Simulation summary

Within PBEsol ΔSCF on r2SCAN+rVV10 geometries, a surface Si atom (bonded to O and Si, and to 2 O of the adsorbate; 0.3 Å below the adsorbate-free surface's top heavy atom) beside reacted H2O2 (split into 2 × OH (on Si)) on Si(100)-(2×1), with one OH and one H on each dimer, and every OH on the same side of the row (coverage 0.85 per nm²) (remark: other products may be lower) is found to have a binding energy Eb of the silicon 2p3/2 level with respect to the vacuum level of the surface without adsorbates (calibrated to one measured line) of 106.12 eV and a XPS chemical shift of Si 2p3/2 from the substrate component of 2.41 eV.